Computed values

When ordered LaSb0.5As0.5 in R-3m, #166 is calculated with r2SCAN+rVV10, the magnetization M is 0.00 Bohr magnetons per atom. When NaGaO2 (sodium gallate) in Fd-3m, #227 is calculated with r2SCAN, the magnetization M is 0.00 Bohr magnetons per atom. We ran r2SCAN on Rh4Pt2BeAl6 in R-3m, #166 and found that its magnetization M is 0.00 Bohr magnetons per atom. We ran r2SCAN on Pr2NiSiO6 in R-3, #148 (remark: 4f moments left out) and found that its magnetization M is 0.00 Bohr magnetons per atom. We ran r2SCAN on RbKFe4S6 in Amm2, #38 and found that its magnetization M is 0.00 Bohr magnetons per atom. When Ti4O5 in I4/m is calculated with r2SCAN+U, the magnetization M is 0.00 Bohr magnetons per atom. When KTiTe2 in R3m, #160 is calculated with r2SCAN+rVV10 (remark: the magnetic order is undecided), the magnetization M is 0.00 Bohr magnetons per atom. When NaFe2NbO6 in R3 is calculated with r2SCAN+U, the magnetization M is 0.00 Bohr magnetons per atom.